At the HSE06 level, TaFe4Zn (F-43m, cubic) shows a mean density of states in a window of roughly ±0.2 eV centred on EF of 0.580 states/eV per atom, a near-EF spin polarization of -26.31 % and a maximum local spin moment of 3.004 Bohr magnetons. According to OFR2, ZrAgGa (P6_3/mmc, hexagonal) has a mean density of states in a window of roughly ±0.2 eV centred on EF of 0.749 states/eV per atom. At the optB88-vdW level, WPd2Se6 (C2/m, monoclinic) shows a mean density of states in a window of roughly ±0.2 eV centred on EF of 0.665 states/eV per atom. At the r2SCAN level, MnPtSi2 (P2_1, monoclinic) shows a mean density of states in a window of roughly ±0.2 eV centred on EF of 0.317 states/eV per atom, a near-EF spin polarization of 16.52 % and a maximum local spin moment of 1.660 Bohr magnetons. At the LDA level, MoTiCSi (R3m, rhombohedral) (at 1.5 gigapascals) shows a mean density of states in a window of roughly ±0.2 eV centred on EF of 0.774 states/eV per atom and a ⟨vF⟩ of 3.407 10⁵ m/s. According to SCAN, infinite-layer CaCuO2 has a mean density of states in a window of roughly ±0.2 eV centred on EF of 0.172 states/eV per atom and a ⟨vF⟩ of 6.839 10⁵ m/s. According to PBEsol, Pb2Si2CGe3 (Cmm2, orthorhombic) has a mean density of states in a window of roughly ±0.2 eV centred on EF of 0.365 states/eV per atom. According to MS-B86bl, Lu2ZnNi2 (Immm, orthorhombic) (uniaxial strain ε = -4.5% along [100]) has a mean density of states in a window of roughly ±0.2 eV centred on EF of 0.697 states/eV per atom. According to LDA, Os2CoGe (F-43m, cubic) has a mean density of states in a window of roughly ±0.2 eV centred on EF of 1.385 states/eV per atom, a ⟨vF⟩ of 2.129 10⁵ m/s, a near-EF spin polarization of -43.20 % and a maximum local spin moment of 1.128 Bohr magnetons. At the HSE06 level, W6IrRh (Pm-3, cubic) shows a mean density of states in a window of roughly ±0.2 eV centred on EF of 0.773 states/eV per atom. According to PBEsol, TiNbPd8 (P4/m) (at 4 GPa) has a mean density of states in a window of roughly ±0.2 eV centred on EF of 0.891 states/eV per atom. According to HSE06, HfPtIn5 (P4/mmm, tetragonal) has a mean density of states in a window of roughly ±0.2 eV centred on EF of 0.338 states/eV per atom. According to PBEsol, V2Ru (P-3m1, trigonal) has a mean density of states in a window of roughly ±0.2 eV centred on EF of 0.751 states/eV per atom and a ⟨vF⟩ of 4.295 10⁵ m/s. According to LDA, Fe5PbAl4 (P4/mmm, tetragonal) has a mean density of states in a window of roughly ±0.2 eV centred on EF of 1.150 states/eV per atom, a near-EF spin polarization of -68.56 % and a maximum local spin moment of 2.102 Bohr magnetons. According to WC, Ge3Si3C2 (Pmm2, orthorhombic) (uniaxial strain ε = -2.4% along [001]) has a mean density of states in a window of roughly ±0.2 eV centred on EF of 0.035 states/eV per atom. At the PBEsol level, TaW5 (C2/m, monoclinic) shows a mean density of states in a window of roughly ±0.2 eV centred on EF of 0.380 states/eV per atom, a G_Hill of 144.1 GPa, an aggregate Young's modulus Y (VRH) of 373.3 GPa, an isotropic Poisson ratio (VRH) of 0.296, a polycrystalline longitudinal sound velocity of 5.100 km/s and a transverse elastic wave velocity in the polycrystal of 2.747 km/s. At the r2SCAN level, InAl4N2As3 (R3m) (on the lattice of InGa4N2As3) shows a mean density of states in a window of roughly ±0.2 eV centred on EF of 0.065 states/eV per atom. According to rev-vdW-DF2, Ba2CoO2Cl2 (I4/mmm, tetragonal) has a mean density of states in a window of roughly ±0.2 eV centred on EF of 0.434 states/eV per atom, a near-EF spin polarization of -81.05 % and a maximum local spin moment of 2.192 Bohr magnetons. According to PBEsol, Sc2Zn5Hg (Amm2, orthorhombic) (in the Sc2Zn5In lattice) has a mean density of states in a window of roughly ±0.2 eV centred on EF of 0.492 states/eV per atom. At the PBEsol level, HfAl4C5 (R-3m) shows a mean density of states in a window of roughly ±0.2 eV centred on EF of 0.431 states/eV per atom. At the r²SCAN+rVV10 level, Ta5WMn4 (P4/mmm, tetragonal) (at 6 gigapascals) shows a mean density of states in a window of roughly ±0.2 eV centred on EF of 0.462 states/eV per atom. At the WC level, PbGe3C2 (P3m1, trigonal) shows a mean density of states in a window of roughly ±0.2 eV centred on EF of 0.152 states/eV per atom. According to rSCAN, V2MoAl (P4_2/mmc, tetragonal) (uniaxial strain ε = -0.5% along [110]) has a mean density of states in a window of roughly ±0.2 eV centred on EF of 1.365 states/eV per atom. At the PBEsol level, Zr6RuC (P-1, triclinic) shows a mean density of states in a window of roughly ±0.2 eV centred on EF of 0.760 states/eV per atom, a G_Hill of 54.22 GPa, an aggregate Young's modulus Y (VRH) of 141.2 GPa, an isotropic Poisson ratio (VRH) of 0.302, a polycrystalline longitudinal sound velocity of 5.165 km/s and a transverse elastic wave velocity in the polycrystal of 2.748 km/s. At the PBEsol level, Pt3Si (C2/m, monoclinic) ((001) in-plane biaxial strain of -1.5%) shows a mean density of states in a window of roughly ±0.2 eV centred on EF of 0.219 states/eV per atom, a strain energy of 5.633 meV per atom and an average in-plane stress (tensile positive) of -4.030 GPa. According to r2SCAN, Ni2CoAgIn2 (Amm2, orthorhombic) (in the Ni2AuAgIn2 lattice) (remark: doubtful) has a mean density of states in a window of roughly ±0.2 eV centred on EF of 0.809 states/eV per atom and a near-EF spin polarization of -44.61 %. According to PBEsol, V4Mo3Rh (P4/mmm, tetragonal) has a mean density of states in a window of roughly ±0.2 eV centred on EF of 0.922 states/eV per atom. According to PBEsol, SrTi2HfO6 (P4/mmm, tetragonal) has a mean density of states in a window of roughly ±0.2 eV centred on EF of 0.457 states/eV per atom. According to PBEsol, CoPd3 (Pmmn, orthorhombic) (in the CoNi3 lattice) has a mean density of states in a window of roughly ±0.2 eV centred on EF of 0.899 states/eV per atom, a near-EF spin polarization of -57.93 % and a maximum local spin moment of 1.850 Bohr magnetons. Measurements on unstrained CoPd3 (phase not stated) find an ordered moment of 1.92 μB (for Co, neutron diffraction). According to HISS, Ba2IrO6 (Fm-3m, cubic) (+4.5% equibiaxial strain in (110), other strain components zero) (remark: doubtful: the cells may be in different spin or electronic states, so their differences needn't come from the stated change) has a mean density of states in a window of roughly ±0.2 eV centred on EF of 0.462 states/eV per atom, a strain energy of 13.81 meV per atom and an average in-plane stress (tensile positive) of 4.530 GPa. According to LDA, HfAu4 (I4/m, tetragonal) (in the TiAu4 lattice) has a mean density of states in a window of roughly ±0.2 eV centred on EF of 0.267 states/eV per atom. At the vdW-DF2 level, Nb2AuC (P63/mmc) (+3% biaxial strain in the (11-20) plane) shows a mean density of states in a window of roughly ±0.2 eV centred on EF of 0.569 states/eV per atom.